DFT results

- Co₂SbTe₃ (space group Pm): r2SCAN meta-GGA plasma frequency 2.83 eV, rms Fermi velocity 4.60 ×10⁵ m/s, resistivity times mean free path 30.4 ×10⁻¹⁶ Ω m², lowest plasma frequency 2.60 eV, highest plasma frequency 3.05 eV, resistivity times mean free path along best axis 26.4 ×10⁻¹⁶ Ω m²